DFT results

[LAK ΔSCF on r2SCAN geometries] amorphous InGaZnO4, Zn atom (with a share of the trapped electrons; neighbours O at 1.91, 2.04 and 2.12 Å; nearest metal In at 2.48 Å; 2.24 Å from the defect) at interstitial H (charge -1; as a hydroxyl; nearest metals Zn at 2.2 Å, Zn at 2.4 Å, In at 2.8 Å, Ga at 2.9 Å and Zn at 3.1 Å) (remark: not checked against measurements; a learned potential made the glass; metals trap two of the electrons, and in HSE06 such forms are almost never as stable as charge +1; includes a lasting rearrangement of the glass; without the cell's charged background, about 0.2 eV higher per unit of positive charge): core-level Zn 2p binding-energy shift (relative to its element's mean in the defect-free film) = -0.07 eV